r²SCAN gives a (0001)-oriented surface of Mg₉W₁₂(OH)₂S₂₄Cl₁₆ (P3) (another cut of the same face) a surface energy per unit area of 0.03 J/m2.
r²SCAN gives ScZr₃N₅ (Cm) a ρ_calc of 5.46 g/cm3, an energy relative to competing phases of 18 meV per atom and an atomisation energy per atom of 6.87 eV per atom.
r2SCAN+rVV10 gives BiV₃O₉ (C222₁) a ρ_calc of 4.33 g/cm3, an energy relative to competing phases of 69 meV per atom and an atomisation energy per atom of 5.59 eV per atom.
r²SCAN predicts that WFeSi (Pnma) has a ρ_calc of 11.53 g/cm3, an energy relative to competing phases of 94 meV per atom, an atomisation energy per atom of 5.93 eV per atom and a total density of states (TDOS) at EF of 0.68 per eV per atom.
r2SCAN+rVV10 gives ReSb5O12(SO4)4 (P-1) a formation energy per atom of -1.40 eV per atom.
r2SCAN+rVV10, averaged at 300 K predicts that SbO(SO₄)F (P2₁/c) has a mean hole effective mass mh* of 5.22 m₀.
GW (G₀W₀@HSE06) predicts that GaSb (start: HSE06) has a computed bandgap energy of 1.08 eV. In experiments on it, the band gap is 0.7 eV (cubic, 300 K).
r²SCAN predicts that CsNaSnSi5As6 (P21/m) has a ρ_calc of 3.56 g/cm3 and an atomisation energy per atom of 3.54 eV per atom.
revTPSS predicts that a Hᵢ center in Pb₁₅InTe₁₆ (Im-3m) has a binding energy (BE) of one additional H atom of -0.61 eV, a relaxation volume of one H interstitial of 17.2 Å^3 and a change in total magnetic moment of the cell on adding one H atom of 0.00 Bohr magnetons.
HSE predicts that Pb4Ti2Ta2O13 (C2221) has a formation energy per atom of -2.37 eV per atom.
r2SCAN+rVV10 predicts that Mg₇MoInSn₇Sb₁₆ (P1) has a site magnetic moment (max.) of 2.04 Bohr magnetons, a saturation magnetisation μ_0M_s of 0.03 T, an absolute spin polarisation at the Fermi level of 95 % and an energy of the lowest non-ferromagnetic order relative to the ferromagnetic state of 9 meV per magnetic atom.
GGA-PBEsol predicts that LiTi₂B₆ (C2/m) has a bulk modulus K of 200 GPa.
r²SCAN predicts that Ni₇Ti₉O₂₄ (R3) has a formation energy per atom of -2.56 eV per atom.
r²SCAN gives a (100)-oriented surface of Th₄Ge₃Bi (I4/mmm) a r²SCAN adsorption energy E_ads of molecularly adsorbed NH₃ of -1.08 eV.
r²SCAN gives the (10-11) surface of SrCu9Al4 (R3c) a surface energy per unit area of 1.43 J/m2.
r2SCAN+rVV10 predicts that BiIn2O3F3 (Pnma) has a shear modulus of 39 GPa and a Young's modulus of 104 GPa.